First-principles data

Crystal; Space group; System; Functional; Density of states at the Fermi level [states/(eV atom)]
CoSi (cobalt monosilicide); P213, cubic; randomly placed Co vacancies, 12.0 defects per 100 lattice sites, i.e. 24% of the Co sublattice; LDA on PBEsol geometries; 0.35
RuAl; Pm-3m; randomly placed Cu atoms on Ru sites, 6.1 per 100 lattice sites, or 12% of the Ru sites; DFT-PBEsol; 0.65
Cu (copper); Fm-3m, cubic; free-standing 1.57 nm diameter [110] nanowire, 43-atom repeat unit; DFT (r2SCAN); 0.272